Calculated properties

a layer of atomic O on the TiN(100) surface (5.6 O atoms per nm²) was studied in BEEF-vdW on rescaled rev-vdW-DF2 geometries (remark: the same calculation in rev-vdW-DF2 missed its lab check on pure metals; metastable, as a structure with a displaced host atom lies lower), where its mean adsorption energy per O atom (O taken from gaseous H2O minus H2, negative if exothermic) equals -0.19 eV.
Within r²SCAN+rVV10 on rescaled rev-vdW-DF2 geometries, a layer of atomic O on the Si-terminated Mo3Si(110) surface (10.3 O atoms/nm²) (remark: the same calculation in rev-vdW-DF2 missed its lab check on pure metals) is found to have a mean adsorption energy per O atom (O taken from gaseous H2O minus H2, negative if exothermic) of -0.84 eV.
a layer of atomic O on the N-terminated ε-TaN(10-11) surface (9.5 O atoms per nm²) was studied in BEEF-vdW on rescaled rev-vdW-DF2 geometries (remark: the same calculation in rev-vdW-DF2 missed its lab check on pure metals; the layer reconstructs the surface, and other reconstructions may be lower; metastable, as a structure with a displaced host atom lies lower), where its mean adsorption energy per O atom (O taken from gaseous H2O minus H2, negative if exothermic) equals -1.32 eV.